Calculated properties

RPBE on r²SCAN+rVV10 geometries run on one Cr atom on a free-standing trigonal-prismatic (1H) MoS2 monolayer lacking one S atom in the upper face and the S atom directly beneath it (remark: the same calculation in r2SCAN+rVV10 missed its lab check) finished: binding energy (at its deepest site, against the free atom, positive if bound) = 2.08 eV, energy relative to an adatom on the pristine sheet (at its deepest site) = -1.25 eV